Computed values

Crystal; Space group; Case; Method; Remark; Calculated Eg [eV]
VSn2PtS8; Cm; sheet, 2 layers; r2SCAN; doubtful: the gap is so narrow that the bands may be crossed or inverted; 0.06
Ir₃Pt; P4/mmm; -; HSE06; -; 0.00
Pd₅In₂Ge; Pbam; (100)-oriented surface, slab thickness = 14.0 Å; r2SCAN+SOC; -; 0.00
Ti₂WCu; P4/mmm; (110)-oriented surface, slab thickness = 8.9 Å; HSE06; -; 0.00
MgCo₄Sn₆; I-42m; -; PBEsol; -; 0.00
tetragonal VIr; -; -; MS-PBEl; -; 0.00
V₂Se₃SH₂; Pm; -; LDA; -; 0.75
Ta5Mo; P-3m1; -; LDA; -; 0.00